DFT results

bare TiN(100) slab, reaction [C6H6N]* + GaCl3 → Cl* + [C6H6N]GaCl2 at a full inhibitor layer of aniline (bound by aniline → C6H6N* + ½ H2; 4.5 per nm²), 1.78 nm² surface unit cell by optB88-vdW//r2SCAN+rVV10 (remark: not checked against measurements; an unconfirmed saddle; its electronic state is in doubt) => barrier height measured from the adsorbed state 1.58 eV
chlorinated monoclinic HfO₂(-111) surface with 2.3 terminal and 6.9 bridging Cl atoms per nm², reaction Cl* + MoF6 → F* + MoF5Cl, 1.31 nm² surface unit cell by ωB97M-V//r2SCAN+rVV10 (remark: r2SCAN+rVV10 missed its lab check on barriers; includes the strain of a crowded layer; the saddle covers only part of the step) => barrier height measured from the adsorbed state 0.79 eV, transition-state level, with the zero of energy at the separated reactants 0.46 eV